DFT results

We ran MACE-MPA-0 (machine-learned potential) on rhombohedral Co₈NbTaTi₂ (#160) (uniaxially strained by +4.5% along [11-20]) and found that its energy relative to the unstrained cell is 15.23 meV/atom and its uniaxial stress, positive in tension is 8.589 GPa.
When orthorhombic CO₂ (#46) (+2% biaxial strain in (010), no Poisson relaxation) is calculated with PBE+D3(BJ), the energy relative to the unstrained cell is 9.455 meV/atom and the mean in-plane stress, positive in tension is 7.913 GPa.